Computed values

Crystal & Case & Method & Remark & Result \\
\hline
Sr$_{3}$Ti$_{2}$O$_{7}$:La,Al (RP structure, 1 La_Sr and 1 Al_Ti per 2 f.u.) & lowest arrangement found, stress-free, space group Pm, the ideal Ruddlesden-Popper cell's axes a ≤ b & DFT (PBEsol) & not checked against measurements & lattice parameter a 3.854 Å; b 3.854 Å; c-axis lattice constant 20.156 Å; V/f.u. 149.71 Å³; mean angle subtended at a shared anion by adjacent octahedral cations 178.1 degrees; largest departure of a unit-cell angle from 90° 0.1 degrees \\
polar orthorhombic (Pca21) ZrO2 with Sr on 6.25% of the cation sites and compensating vacancies on 3.12% of the O sites, with the dopants filling adjacent cation planes in turn, normal to the polar phase's b axis & stress-free, Zr30Sr2O62 cell & DFT (r2SCAN) & not checked against measurements & lattice parameter a 5.309 Å; lattice parameter b 5.080 Å; c-axis lattice parameter 5.146 Å \\